Computed values

| Crystal | Space group | Method | Result | lab value |
|---|---|---|---|---|
| vacancy-ordered double perovskite Cs2WCl6 | Fm-3m | DFT-HSE06 | sizes of the largest moments within atomic spheres (W) 1.23 μB | - |
| NbMo2Te6 | C2/m | r2SCAN+rVV10 | electrons per atom (filled shells, Te 5p) 4.1; band centre from the Fermi level (filled shells, Te 5p) -3.36 eV | - |
| Y2HfFe9 | No. 166 | DFT-r2SCAN | states at the Fermi level per eV per atom of its element (Y 4d) 0.32; states at the Fermi level per eV per atom of its element (Hf 5d) 0.51; states at the Fermi level per eV per atom of its element (Fe 3d) 0.51 | - |
| Ti2CAs | No. 160 | DFT-r2SCAN | permittivity at 633 nm (ε1) 3.8; permittivity at 633 nm (ε2) 19 | - |
| PdTe2Se2 | No. 12 | r2SCAN+rVV10 | absorption of a small sphere in water (400 to 700 nm) 28 μm²/μm³; absorption of a small sphere in water (700 to 1350 nm) 5.5 μm²/μm³ | - |
| InAl5 | C2/m | DFT-r2SCAN | energy of formation 0.12 eV/atom | - |
| Rb2NaSbCl6 | P21/c | r2SCAN+rVV10 | energy of formation -1.82 eV/atom | - |
| Nb4V2Mo3 | No. 164 | DFT-r2SCAN | states at the Fermi level per eV per atom of its element (Nb 4d) 0.69; states at the Fermi level per eV per atom of its element (V 3d) 1.24; states at the Fermi level per eV per atom of its element (Mo 4d) 0.52 | - |
| Ta6Rh5Ir | No. 71 | DFT-r2SCAN | unscreened plasma energy of free electrons 6.85 eV; least unscreened plasma energy over polarisations 6.33 eV; lowest plasmon 14.41 eV; sunlight absorbed by an opaque piece 36 %; daylight through a 10 nm film 15 %; width of hyperbolic range 0.00 eV | - |
| As2TeSe2 | R3m | r2SCAN+rVV10 | shear modulus 22.3 GPa; Young's modulus 56.3 GPa; Poisson ratio 0.26; density 5.84 g/cm³; hydrostatic bulk modulus 34.9 GPa; universal anisotropy index 1.7 | - |
| Cr2Se9 | C2/c | r2SCAN+rVV10 | field gradient Vzz (Cr) -0.91 ×10²¹ V/m²; field gradient's asymmetry (Cr) 0.82; quadrupole coupling size (Cr) 3.31 MHz; highest NQR line (Cr) 1.83 MHz | - |
| Nb2Ru3Al | No. 65 | DFT-r2SCAN | electrons per atom (filled shells, Nb 4d) 4.0; band centre from the Fermi level (filled shells, Nb 4d) -3.70 eV; electrons per atom (filled shells, Ru 4d) 7.3; band centre from the Fermi level (filled shells, Ru 4d) -3.43 eV; electrons per atom (filled shells, Al 3p) 2.2; band centre from the Fermi level (filled shells, Al 3p) -4.08 eV | - |
| Zn2InGa2 | No. 127 | DFT-r2SCAN | mean Bader charge (Zn) -0.01 e; mean Bader charge (In) 0.16 e; mean Bader charge (Ga) -0.07 e | - |
| Ca5As4 | No. 64 | r2SCAN+rVV10 shifted to the HSE06 gap | refractive index at 589 nm (along a) 3.30; refractive index at 589 nm (along b) 3.22; refractive index at 589 nm (along c) 3.30 | - |
| LaPtAl2Si | No. 107 | DFT-r2SCAN | energy of formation -1.03 eV/atom | - |
| cubic Sr2NiWO6 | - | r2SCAN+U | density 6.92 g/cm³ | Sr2NiWO6 (tetragonal double perovskite, I4/m): density = 6.97 g/cm³ (powder, nanostructure, 292 K, X-ray density, nanocrystalline, 49 nm crystallites, XRD Rietveld refinement) |